DFT results

Ti3VSi2Ge2 (Pmmm), substitutional Al impurity at the Ge site, 12.5% Al-doped, at a (001) biaxial strain of -1.6% (ordered structure's axes)
functional: DFT (PBE)
unit cell dimension a: 3.532 Å
b: 4.399 Å
unit-cell edge length c: 7.658 Å
mean distance between the dopant and its 12 nearest neighbours: 2.749 Å
change in cell volume per atom: 0.301 %

ZnTiIr2 (Fm-3m)
functional: DFT (PBE)
unit cell dimension a: 6.127 Å

Ti2SiGeO8 (Immm)
functional: DFT (PBEsol)
unit cell dimension a: 5.680 Å
b: 6.322 Å
unit-cell edge length c: 6.348 Å

GeSb2Te4 (R-3m)
functional: DFT (PBEsol)
unit cell dimension a: 4.242 Å
unit-cell edge length c: 38.86 Å
measured: a = 4.25, c = 41 Å (trigonal)